Calculated properties

When RbAgC2 [P4/mmm] is calculated with r2SCAN+SOC, the volume is 26.8 A^3/atom. When cubic FeRhCoSi (iron rhodium cobalt silicide) [F4̄3m] (ε_[001] = +1%, uniaxial) is calculated with MACE-MPA-0 (machine-learned potential), the volume is 12.2 A^3/atom. We ran CHGNet 0.3.0 (machine-learned potential) on monoclinic ordered Pd₂In₀.₅Ga₀.₅Al₂ [C2/m] (ε_[001] = -2%, uniaxial) (remark: doubtful: it relaxed to a cell whose proportions differ from the given one's by over 8%) and found that its E_strained − E_unstrained is 0.892 meV/atom and its σ_uniaxial (tensile > 0) is -0.252 GPa. We ran DSH on K3AlP2 [Ibam] and found that its theoretical bandgap energy is 2.05 eV. When rhombohedral ordered In₀.₅Al₀.₅Bi [R3m] (fixed InAlSb₂ cell) is calculated with PET-MAD-S 1.6 (machine-learned potential) (remark: without LO-TO splitting), the highest Γ-point phonon frequency is 326 1/cm. We ran DFT-r2SCAN on tetragonal Au₃P₂ (gold phosphide) [P4̄m2] and found that its ΔEf is 0.28 eV atom⁻¹. We ran DFT-HSE06 on K2Li2SeTe [P4mm] (+2.4% uniaxial strain along [110]) and found that its lowest optical phonon frequency at Γ (imaginary shown as negative) is 78.26 1/cm. We ran BEEF-vdW on tetragonal SrLi₂O₂ (strontium lithium oxide) [I4₁/amd] and found that its incompressibility is 64 GPa. When Ta4Nb4NiPd3 [I4mm] (at 3 GPa) is calculated with DFT-HSE06, the volume is 16.3 A^3/atom. We ran DFT-PBEsol on monoclinic Ge₂TeS₂ [Cc] and found that its mean separation ⟨d⟩ between tellurium and its 2 closest neighbors is 2.617 Å. When orthorhombic Hf₂Nb₂C₃N [Pmmm] is calculated with DFT-PBEsol, the Debye temperature from elastic constants is 629.2 K. We ran DFT-PBEsol on K2Li2HfSe4 [C2/m] (remark: doubtful) and found that its average electron effective mass is 0.40 m_e. We ran DFT-PBEsol on monoclinic Ti₄Co₇Ni intermetallic [P2/m] and found that its ΔEf is -0.35 eV atom⁻¹. When orthorhombic BaScAgTe₂Se [Cmcm] is calculated with PET-MAD-S 1.6 (machine-learned potential), the volume is 28.9 A^3/atom. When rhombohedral V₂MoP₃ (vanadium molybdenum phosphide) [R32] is calculated with DFT-PBEsol, the polycrystalline longitudinal sound velocity is 7.953 km/s, the polycrystalline shear wave velocity is 4.688 km/s and the Debye temperature from elastic constants is 651.7 K. We ran r2SCAN+rVV10 on Fr2MoCuI6 [Fm-3m] (at 1 GPa) (remark: not the ground state) and found that its net spin moment is 0.30 Bohr magnetons per atom. When CaSn3Se4 [Cmmm] is calculated with MS2 (remark: doubtful: it includes the strain energy of another functional's geometry), the ΔEf is -0.81 eV atom⁻¹. We ran DFT-r2SCAN on tetragonal ordered LaY₂Sn₀.₅Si₀.₅C [I4/mmm] and found that its volume is 24.6 A^3/atom. When monoclinic Ti₇MnGe₄ (titanium manganese germanide) [C2/m] is calculated with DFT-PBEsol (remark: doubtful: the cell and its end members may not have kept one structure), the alloy formation enthalpy from the I4/mmm parent compounds Mn₂Ge and Ti₂Ge is -72.88 meV/atom. We ran DFT-HSE06 on tetragonal LiAgGa₂S₄ (lithium silver gallium sulfide) [I4̄2m] ((001)-plane biaxial strain: +2.4%, cell clamped out of plane) (remark: without LO-TO splitting) and found that its highest Γ-point phonon frequency is 342 1/cm. We ran DFT-HSE06 on tetragonal BaMgPt₂Si (barium magnesium platinum silicide) [I4̄m2] and found that its theoretical bandgap energy is 0.00 eV. When monoclinic ordered CuGaS₀.₅Te₁.₅ [C2] is calculated with DFT-PBEsol, the ΔEf is -0.31 eV atom⁻¹. When orthorhombic Ca₂SnS₄ (calcium tin sulfide) [Pbam] is calculated with DFT (LDA), the ΔEf is -1.56 eV atom⁻¹. We ran PBEsol+DMFT on HfRuIrTl [F-43m] and found that its theoretical bandgap energy is 0.00 eV. We ran r2SCAN+D3(BJ) on monoclinic ordered PtS₀.₅Se₁.₅ [Cm] (under 4 GPa) and found that its lowest optical phonon frequency at Γ (imaginary shown as negative) is 97.84 1/cm. When Ag2AuZn3 [R-3m] is calculated with DFT-PBEsol, the incompressibility is 117 GPa. We ran DFT-PBEsol on chalcopyrite CuGaS2 [I-42d] (-2% uniaxial strain along [110]) and found that its E_strained − E_unstrained is 2.441 meV/atom and its σ_uniaxial (tensile > 0) is -2.137 GPa. We ran r2SCAN+D3(BJ) on orthorhombic AgHSe [Aem2] ((100)-plane biaxial strain: +3%, cell clamped out of plane) (remark: without LO-TO splitting) and found that its highest Γ-point phonon frequency is 2354 1/cm. We ran DFT-HSE06 on BaAg2SnS2Te2 [C2] and found that its theoretical direct band gap is 1.487 eV. When W2TaSi6 [Fmmm] is calculated with DFT-r2SCAN, the total EPC strength λ is 0.233 and the electronic mean free path ℓ at 300 K is 12.74 nm. We ran PET-OMAD-S (machine-learned potential) on tetragonal ZnSiBi₂ [I4̄2d] (remark: metallic, and in good metals electrons carry most of the heat; the lattice part leaves out scattering by electrons, so may be too high) and found that its directionally averaged lattice thermal conductivity κL at 300 K is 6.317 W/m-K, its κL perpendicular to c at 300 K is 6.403 W/m-K, its κph ∥ c at 300 K is 6.146 W/m-K and its Tr(κL)/3 at 300 K with zero isotopic mass variance is 6.367 W/m-K. When HfPd2 [I4/mmm] is calculated with DFT-PBEsol, the ΔEf is -0.80 eV atom⁻¹.